Computed values

PBE gives a Se atom occupying an As lattice site (12-fold site) in orthorhombic Sr$_{2}$K$_{5}$As$_{3}$ (space group Fmmm) (1 in 9) a lattice constant a of 7.726 Å, a lattice constant b of 7.716 Å, a lattice constant c of 24.90 Å, a mean distance from the doped site to its 12 nearest neighbours of 3.759 Å and a change in volume per atom of 0.577 %.
PBE+D3(BJ) predicts that a two-dimensional (2D) nanosheet of 2H-tin disulfide (space group P$\bar{3}$m1) (4 layers) has a calculated band gap of 1.4 eV. In experiments on SnS2 (P-3m1), the band gap is 2.27 eV (monolayer).
PBE predicts that the neutral S self-interstitial in 2H-tungsten disulfide (space group P6$_{3}$/mmc) (24-atom cell) has a calculated widest gap near the Fermi level of 0.808 eV and a calculated gap between filled and empty levels of 0.808 eV. In experiments on undoped WS2 (P63/mmc), the band gap is 1.35 eV (indirect, bulk).
PBE predicts that a (010) film of WZrSi2 (about 10 Å thick (on the ordered crystal's own axes), with Hf for the outermost Zr) has a work function of 3.7 eV.